DFT results

MACE-MPA-0 (machine-learned potential) run on La6CN2O3 (C2/m) finished: bulk modulus = 111 GPa
HSE06 run on InAl2PSb2 (No. 44) finished: bulk modulus = 60 GPa
r²SCAN run on NbV5Ni2 (No. 115) finished: bulk modulus = 208 GPa
PET-OMat-S (machine-learned potential) run on Cu3AgHf2P4 (No. 8) finished: bulk modulus = 123 GPa
PBEsol run on Al3Ga3P5As (No. 1) finished: bulk modulus = 83 GPa
SevenNet-l3i5 (machine-learned potential) run on VFeNiZn3 (No. 139) finished: bulk modulus = 141 GPa
LDA run on YNp3H8 (No. 221) finished: bulk modulus = 90 GPa
PBEsol run on Cr3Al4 (No. 139) finished: bulk modulus = 149 GPa
r²SCAN run on Ti6TaCo5 (No. 71) (remark: doubtful) finished: bulk modulus = 151 GPa
MACE-MPA-0 (machine-learned potential) run on GdNi4Si (No. 65) finished: bulk modulus = 154 GPa
PBEsol run on BaBePH (No. 156) finished: bulk modulus = 64 GPa
PET-OMAD-S (machine-learned potential) run on Al5P2As2Sb (Cm) finished: bulk modulus = 69 GPa
PET-OMat-S+D3(BJ) (machine-learned potential) run on BaCaAs2 (No. 187) finished: bulk modulus = 40 GPa
PET-OMAD-S+D3(BJ) (machine-learned potential) run on Tl3Al3Se4Te2 (No. 8) finished: bulk modulus = 33 GPa
PET-OMAD-S (machine-learned potential) run on Sc3Ru2PdIn3 (No. 189) finished: bulk modulus = 116 GPa
PBEsol run on ZrNiB4 (No. 65) finished: bulk modulus = 255 GPa
HSE06 run on Fe7PtNi6 (No. 123) (remark: doubtful: it relaxed to a cell whose proportions differ from the given one's by over 8%) finished: bulk modulus = 170 GPa
PBEsol run on KTlSe3 (No. 36) finished: bulk modulus = 23 GPa
MACE-MPA-0+D3(BJ) (machine-learned potential) run on Mg4CdHgSe6 (No. 1) finished: bulk modulus = 48 GPa
PBEsol run on Cr4ZnC2P (No. 187) finished: bulk modulus = 212 GPa
PBEsol run on MgCu3Zn2 (No. 194) finished: bulk modulus = 102 GPa
PET-OMAD-S (machine-learned potential) run on Ba4Ca4ZnCd3 (No. 8) finished: bulk modulus = 14 GPa
optB88-vdW run on Rb2GeClBr3 (No. 71) finished: bulk modulus = 22 GPa
PBEsol run on Hf6CN (No. 163) finished: bulk modulus = 153 GPa